Simulation summary

Task: estimate the DFT-PBEsol result for monoclinic In$_4$Al$_2$B$_2$SbAs$_7$ in #8.
Answer: E$_f$ 0.02 eV/atom

Q: What does DFT (LDA) give for orthorhombic Sr$_3$InAlSi$_2$ in #44?
A: The density of electronic states g(E) within roughly 0.2 eV on either side of the Fermi level is 0.301 states/eV per atom.

Q: What does hybrid DFT (HSE06) give for a (110)-oriented surface of tetragonal Hf$_5$MnFe$_4$ in #123 (4.4 Å slab)?
A: The net spin moment is 0.74 μ_B/atom.

Task: estimate the DFT-PBEsol result for rhombohedral CoPd$_2$PtSe$_6$ in #148.
Answer: calculated energy band gap 0.00 eV

Task: estimate the DFT (r2SCAN) result for Si-site As (As$_\text{Si}$) (next to 4 Nb, 9 Si and 1 Ti) in orthorhombic TiNb$_2$Si$_6$ in #21 (substituted fraction x = 1/24).
Answer: density of electronic states g(E) within roughly 0.4 eV on either side of the Fermi level 0.287 states/eV per atom

Task: estimate the HSE12 result for a (110)-oriented surface of orthorhombic Cu$_2$HgGeS$_2$Se$_2$ in #42 (5.6 Å slab).
Answer: calculated energy band gap 2.30 eV

Q: What does MS0 give for Nb substituting for Ta (next to 13 Ta and 1 Te) in a sheet of Ta5Te2 (1 in 20) (remark: doubtful: it includes the strain energy of another functional's geometry)?
A: The substitutional energy is -0.08 eV.

Q: What does DFT-PBEsol give for Cr6GaGe in Pm-3?
A: The density of electronic states g(E) within roughly 0.4 eV on either side of the Fermi level is 0.707 states/eV per atom.

Task: estimate the hybrid DFT (HSE06) result for a (10$\bar{1}$0)-oriented surface of trigonal CoAuCu$_4$Sn$_6$ in #164 (10.6 Å slab).
Answer: calculated energy band gap 0.00 eV

Q: What does vdW-DF3-opt2 give for a (10$\bar{1}$1)-oriented surface of rhombohedral YGa$_3$ in #166 (10.4 Å slab) (remark: doubtful: it includes the strain energy of another functional's geometry)?
A: The surface energy per unit area is 1.10 J/m2.

Task: estimate the DFT (LDA) result for Mn5Al8 in R3m (remark: doubtful: the smearing may have much effect on the result).
Answer: maximum site-projected spin moment 0.007 Bohr magnetons

Q: What does RPA@r²SCAN give for orthorhombic B$_3$PN$_2$ in #63?
A: The E$_f$ is -0.61 eV/atom.

Q: What does DFT (r2SCAN) give for a (100)-oriented surface of orthorhombic BaMgAl$_2$Si in #44 (9.0 Å slab)?
A: The calculated energy band gap is 0.00 eV.

Task: estimate the r²SCAN+D3(BJ)-ATM result for hexagonal MgCuP in #186.
Answer: hole conductivity effective mass (directional harmonic mean) 0.283 m0

Q: What does DFT (r2SCAN) give for Si-site B (B$_\text{Si}$) in chalcopyrite cadmium silicon phosphide (x_B = 10%)?
A: The a is 5.672 Å, the cell parameter along the c axis is 10.35 Å, the average distance from the dopant site to its 4 nearest neighbors is 2.024 Å and the atomic volume change ΔΩ/Ω$_0$ is -2.065 %.

Q: What does hybrid DFT (HSE06) give for hexagonal YPt$_2$Sn in #194 (remark: doubtful: it includes the strain energy of another functional's geometry)?
A: The E$_f$ is -1.19 eV/atom.